DFT results

At the ωB97X-D3(BJ) level, the reactant complex of the gas-phase protolysis W(CH3)6 + N2H4 → W(NH2NH)(CH3)5 + CH4 (singlet) shows a distance between the H and C atoms that become bonded in the reaction of 2.44 Å and a H-C Mayer bond order (bond formed by the reaction) of 0.00. At the ωB97X-D3(BJ) level, the pre-reactive complex for the protonolysis reaction Ti(CH3)Cl3 + H2O2 → Ti(OOH)Cl3 + CH4 in the gas phase (spin singlet) shows a distance between the H and C atoms that become bonded in the reaction of 3.54 Å and a H-C Mayer bond order (bond formed by the reaction) of 0.00. According to ωB97X-D3(BJ), the gas-phase TS for protolytic formation of Rh(CH2CHCH2)2(PH2) from Rh(CH2CHCH2)3 and PH3 with release of CH3CHCH2 (singlet-state reaction) has a forming H–C bond length of 1.40 Å and a MBO of the forming H–C bond of 0.46.